MgRu₂Sn₂ (P4/mbm, #127)
functional: optB88-vdW
DOS within ~0.2 eV of E_F: 0.403 states/eV per atom

SrCaPdGa (110) (Amm2, #38), t_film = 10.7 Å
functional: HSE06
DOS within ~0.2 eV of E_F: 0.509 states/eV per atom